Simulation summary

* dissociation of an isolated AlHF molecule into AlH and F⁻ upon capture of a free electron: B2GP-PLYP-D3(BJ)//ωB97X-D3(BJ) (remark: not checked against measurements) reaction threshold energy from thermochemistry at 0 K 1.95 eV
* gas-phase dissociative ionization e⁻ + ZrCl(NMe2)2 → Zr(NMe2)2⁺ + Cl + 2 e⁻: r2SCAN-D4//ωB97X-D3(BJ) (remark: not checked against measurements) reaction threshold energy from thermochemistry at 0 K 10.91 eV
* gas-phase DEA reaction ScFCl₂ + e⁻ → ScFCl⁻ + Cl: ωB97M-V//ωB97X-D3(BJ) (remark: not checked against measurements) reaction threshold energy from thermochemistry at 0 K 3.94 eV
* the gas-phase dissociative electron attachment e⁻ + CHI3 → CI3⁻ + H: r2SCAN-D4//ωB97X-D3(BJ) (remark: not checked against measurements) reaction threshold energy from thermochemistry at 0 K 1.22 eV
* the gas-phase ion-pair formation e⁻ + NHiPr → NiPr⁺ (rearranged) + H⁻ + e⁻, parent molecule: isopropylaminyl radical: r2SCAN-D4//ωB97X-D3(BJ) (remark: not checked against measurements) reaction threshold energy from thermochemistry at 0 K 9.20 eV
* gas-phase dissociative electron attachment e⁻ + InH2(NHMe) → InH2 + NHMe⁻: ωB97M-V//ωB97X-D3(BJ) (remark: not checked against measurements) reaction threshold energy from thermochemistry at 0 K 2.57 eV
* gas-phase dissociative ionization e⁻ + Mo(NtBu)F → MoF + NtBu⁺ (rearranged) + 2 e⁻: PBE0-D3(BJ)//ωB97X-D3(BJ) (remark: not checked against measurements) reaction threshold energy from thermochemistry at 0 K 10.60 eV
* gas-phase DEA reaction PO₂ + e⁻ → PO⁻ + O: PBE0-D3(BJ)//ωB97X-D3(BJ) (remark: not checked against measurements) reaction threshold energy from thermochemistry at 0 K 3.91 eV
* gas-phase dissociative ionization e⁻ + Sn(NHMe)(NEtMe) → Sn(NHMe)⁺ + NEtMe + 2 e⁻: PBE0-D3(BJ)//ωB97X-D3(BJ) (remark: not checked against measurements) reaction threshold energy from thermochemistry at 0 K 9.00 eV
* gas-phase dissociative electron attachment e⁻ + EtPO3H2 → PO(OH)2⁻ + C2H5, parent molecule: ethylphosphonic acid: ωB97M-V//ωB97X-D3(BJ) (remark: not checked against measurements) reaction threshold energy from thermochemistry at 0 K 1.44 eV
* the gas-phase dissociative electron attachment e⁻ + Y(SiH3)Cl2 → Y(SiH3)Cl + Cl⁻: PBE0-D3(BJ)//ωB97X-D3(BJ) (remark: not checked against measurements) reaction threshold energy from thermochemistry at 0 K 1.77 eV
* dissociative electron ionisation of an isolated GeF₂Cl molecule into GeF₂⁺, atomic chlorine and 2 outgoing electrons: ωB97M-V//ωB97X-D3(BJ) (remark: not checked against measurements) reaction threshold energy from thermochemistry at 0 K 13.09 eV